Calculations on the (001) face of tetragonal Co4Sn6Y (I-42m) (9.3 Å thick film) with OFR2 yield a work function of 4.60 eV.

Calculations on a neutral Cd vacancy (site 3 of 3) in CuCd6InO8 (P-42m) (32-atom cell) with DFT-HSE06 yield a density of states within about 0.4 eV of the Fermi level of 0.037 states/eV per atom, a spin polarisation near the Fermi level of -71.05 %, a net spin moment of the cell of 2 μB and a largest spin moment on one atom of 0.722 μB.

With SevenNet-0 (machine-learned potential), we obtain for a neutral Rh-on-Sn antisite defect (RhSn) (next to 5 Ca, 2 Pd, 1 Rh and 4 Sn) in orthorhombic Ca2PdRhSn4 (Amm2) (32-atom supercell, referenced to the pure elements) (remark: doubtful: it relaxed to a cell whose proportions differ from the given one's by over 8%) a formation energy of 0.50 eV.

With MACE-MPA-0 (machine-learned potential), we obtain for the neutral Ar interstitial (Ar_{i}) in trigonal HfI6Ti (P-31m) (24-atom supercell, referenced to the pure elements) (remark: doubtful: it includes the strain energy of another functional's geometry) a formation energy of 1.29 eV.

With r²SCAN+SOC, we obtain for a neutral P-on-Pd antisite defect (PPd) (site 2 of 2) in monoclinic CaP2Pd2 (P2/m) (30-site supercell) a density of states within about 0.4 eV of the Fermi level of 0.328 states/eV per atom.

With rev-vdW-DF2, we obtain for a neutral Mg-on-Pt antisite (next to 5 Mg and 4 Zr) in Mg3ZrPt2 (Pmc21) (24-atom cell, from the pure elements) (remark: doubtful: it includes the strain energy of another functional's geometry) a formation energy of 3.20 eV.

With DFT-HSE06, we obtain for an Ag dopant on a Ga site (AgGa) in rhombohedral lanthanum gallate (R-3c) (1 out of 8) a substitution energy of 6.78 eV.

With SCAN+rVV10, we obtain for a Hg dopant on a Ga site (HgGa) (12-fold site) in monoclinic Ca3Ga9Zn2 (C2/m) (1 out of 18) a density of states within about 0.4 eV of the Fermi level of 0.315 states/eV per atom.

With r²SCAN+D3(BJ), we obtain for the (100) face of tetragonal AuPSr (I41md) (10.7 Å thick film) a work function of 3.28 eV.

With GAM, we obtain for a neutral vacancy on the Ti sublattice (VTi) (site 1 of 2) in tetragonal MnPt12Ti3 (P4/mmm) (32-site supercell) a density of states within about 0.4 eV of the Fermi level of 0.652 states/eV per atom, a spin polarisation near the Fermi level of 6.94 %, a net spin moment of the cell of 9.621 μB and a largest spin moment on one atom of 4.058 μB.

With DFT-HSE06, we obtain for a neutral Ge-on-Sn antisite defect (GeSn) (next to 3 Ge and 1 Sn) in monoclinic GeSn (Cm) (germanium-rich, 36 atoms/cell) (remark: doubtful: it includes the strain energy of another functional's geometry) a formation energy of 0.24 eV.

With DFT-r2SCAN, we obtain for the (10-10) face of hexagonal GaHf6Sb2 (P-62m) (19.4 Å thick film) a density of states within about 0.2 eV of the Fermi level of 0.663 states/eV per atom.

Calculations on the (001) face of orthorhombic CrHf2N3 (Immm) (9.2 Å thick film) with DFT-r2SCAN yield a calculated band gap of 0.00 eV.

With PBE0, we obtain for the neutral H interstitial (H_{i}) in monoclinic Cl6LiOs (C2/m) (32-site supercell) (remark: doubtful) a calculated widest gap near the Fermi level of 1.086 eV.

With DFT-r2SCAN, we obtain for the (001) face of monoclinic MnO5Se2 (C2/c) (5.1 Å thick film) a largest spin moment on one atom of 4.331 μB.

Calculations on the (100) face of orthorhombic MgPb2SSe2 (Imm2) (8.1 Å thick film) with DFT-HSE06 yield an ionization energy of 5.07 eV.

With DFT-r2SCAN, we obtain for an Au dopant on a Zn site (AuZn) in cubic ZnPo (zinc polonide) (F-43m) (1 out of 16) a substitution energy of 1.23 eV.

Calculations on Br substituting for O (2-fold site) in Ba5V5O14 (P-3m1) (1 in 14) with DFT-PBEsol (remark: doubtful) yield a substitution energy of 3.32 eV.

Calculations on a neutral O vacancy (next to 3 Rh and 1 Zn) in MgRh3Zn2O8 (R-3m) (28-atom cell) with DFT-r2SCAN yield a mean outward shift of the defect site's first shell of neighbours of -0.033 Å and a largest shift of a host atom of 0.069 Å.

Calculations on the (100) face of tetragonal Co3NiPt4 (I4/mmm) (7.5 Å thick film) with DFT-HSE06 (remark: doubtful: it includes the strain energy of another functional's geometry) yield a surface energy of 1.80 J/m².

With DFT-r2SCAN, we obtain for a neutral Pt-on-Pd antisite defect (PtPd) in tetragonal AlPdPt2 (P4/mbm) (32-atom supercell, referenced to the pure elements) a formation energy of 0.00 eV.

With r²SCAN+D3(BJ)-ATM, we obtain for a Si dopant on a P site (SiP) in monoclinic AsIn5P2Sb2 (Cm) (1 out of 6) (remark: doubtful) a substitution energy of 1.46 eV.

With PET-OMAD-S (machine-learned potential), we obtain for orthorhombic CdRb2Sn (Cmcm) a volume of 40.2 Å³ per atom.

Calculations on orthorhombic PdRh4 (Immm) with DFT-HSE06 (remark: doubtful: it includes the strain energy of another functional's geometry) yield a formation energy of 0.06 eV per atom.